DFT results

Q: What does PBE+D3(BJ) give for the (110) surface of magnesium silver antimonide (MgAgSb) (#216) (9.2 Å thick film)?
A: The electronic density of states near the Fermi level (within about 0.2 eV) is 0.149 states/eV per atom.

Q: What does rev-vdW-DF2 give for a sheet of Hf3ZrSe8?
A: The electron affinity (EA) is 5.26 eV.

Task: estimate the DFT (PBEsol) result for a wurtzite aluminum antimonide(112̄0) slab (6.5 Å thick film).
Answer: calculated bandgap 0.47 eV
In the lab, bulk AlSb (phase not stated) shows a band gap of 1.6 eV (indirect, conduction minimum at X).

Task: estimate the PBE+D3(BJ) result for BiSbS₃ (#160).
Answer: cell volume per atom 24.5 Å^3/atom

Q: What does DFT (PBEsol) give for GeSiO₄ (#3)?
A: The average high-frequency dielectric constant is 2.816 and the n∞ (orientational average) is 1.678.

Q: What does DFT (PBE) give for the (001) surface of AgO (I41/a) (11.5 Å film)?
A: The electron affinity (EA) is 5.54 eV.

Task: estimate the DFT (PBE) result for CdZnS₂ (#186).
Answer: a 4.011 angstrom, cell parameter along the c axis 13.24 angstrom, calculated density 4.356 g/cm3, average distance from each atom to its closest neighbor 2.410 angstrom and separation of the closest pair of atoms 2.346 angstrom

Task: estimate the DFT-LDA result for Sc₃AlInN₅ (#44).
Answer: me* 0.32 m₀

Q: What does PBE+D3(BJ) give for 1T-tantalum diselenide?
A: The heat of formation is -0.80 eV per atom.

Q: What does DFT (PBE) give for a neutral N vacancy (VN) (next to 3 Al and 1 Ga) in In₂GaAlN₄ (#156) (supercell size: 32 atoms, reference: pure elements)?
A: The defect formation enthalpy ΔHf is 3.85 eV.

Q: What does PET-OMat-S (machine-learned potential) give for a Zr substitutional on In (ZrIn) in corundum-type indium(III) oxide (1 of 12 replaced)?
A: The substitution energy E_sub is -4.46 eV.

Task: estimate the DFT (PBE) result for a B2 ZrOs(110) slab (7.0 Å thick film).
Answer: average distance from each atom to its closest neighbor 2.787 angstrom, height difference between the highest and lowest nuclei in the film 4.695 angstrom and separation of the closest pair of atoms 2.728 angstrom

Task: estimate the PBE+D3(BJ) result for a sheet of InGaO₂ (#156) (layer count 1) (remark: doubtful).
Answer: energy of cleavage 0.30 J/m2

Q: What does DFT (PBEsol) give for an As substitutional on Sn (AsSn) in SnSi₉ (#160) (1 of 4 replaced)?
A: The substitution energy E_sub is -0.27 eV.

Task: estimate the DFT (PBE) result for InBP₂ (#160).
Answer: a 3.682 angstrom and cell parameter along the c axis 18.93 angstrom

Q: What does DFT (PBEsol) give for WMo₂Si₆ (#71)?
A: The heat of formation is -0.55 eV per atom.

Q: What does HSE06 hybrid DFT give for GeSi2N4 (Cc)?
A: The calculated max. energy gap near EF is 4.775 eV and the calculated HOMO-LUMO gap is 4.775 eV.

Task: estimate the DFT-LDA result for a sheet of In4Ga4SeS3Te4 (remark: doubtful).
Answer: electron affinity (EA) 4.20 eV

Task: estimate the DFT (PBEsol) result for Na₄Ag₃AuTe₂Se₂ (#42).
Answer: frequency of the highest optical mode at Γ in the computed cell 171.4 cm^-1

Task: estimate the r2SCAN meta-GGA result for Cd₂ZnS₂Se (#119).
Answer: a 4.080 angstrom and cell parameter along the c axis 17.58 angstrom

Task: estimate the DFT (PBEsol) result for FeCo₂ (#187).
Answer: electronic density of states near the Fermi level (within about 0.2 eV) 1.509 states/eV per atom, spin polarization near the Fermi level 15.02 % and largest local spin magnetic moment μ_spin 1.646 Bohr magnetons

Task: estimate the DFT (PBE) result for a Ge₂Si(001) slab (#63) (H-terminated 9.9 Å slab).
Answer: calculated bandgap 0.51 eV

Task: estimate the DFT (PBE) result for the (11-20) surface of GaAlP2 (P3m1) (7.8 Å film).
Answer: electron affinity (EA) 3.92 eV

Task: estimate the vdW-DF2 result for a sheet of r-boron nitride (#160) (layer count 1).
Answer: electron affinity (EA) 1.37 eV
When BN (cubic, F-43m) is measured, the electron affinity is -0.3 eV.

Q: What does HSE06@PBE give for a MgCdTe₂(112̄0) slab (#156) (9.2 Å thick film)?
A: The calculated minimum direct band gap is 2.749 eV.

Q: What does r2SCAN+D3(BJ) give for a neutral S vacancy (VS) (site 4 of 5) in Hf₃ZrS₅Se₃ (#6) (36 atoms/cell)?
A: The mean outward relaxation of the nearest neighbours around the defect is 0.365 angstrom and the largest displacement magnitude among host-lattice atoms is 0.388 angstrom.

Task: estimate the PBE+D3(BJ) result for the (11-20) surface of Ga2AlNP2 (P3m1) (7.3 Å film) (remark: doubtful: it includes the strain energy of another functional's geometry).
Answer: E_surf 0.83 J/m2

Q: What does PBE+D3(BJ) give for a P substitutional on S (PS) in Hf₂SSeTe₂ (#156) (1 of 4 replaced)?
A: The substitution energy E_sub is 1.80 eV.

Q: What does DFT (PBEsol) give for a silicon-I(111) slab (H-terminated 9.5 Å slab)?
A: The electron affinity (EA) is 3.79 eV.

Task: estimate the LDA+U result for vanadyl arsenate (VAsO₅) (#2) (remark: doubtful).
Answer: me* 3.97 m₀

Q: What does PW91 give for a Mg₂CaSn₂S₅(100) slab (#139) (4.0 Å thick film)?
A: The ionization potential (IP) is 4.99 eV.

Task: estimate the DFT (PBEsol) result for Ba₄Cl₅F₃ (#6).
Answer: me* 0.88 m₀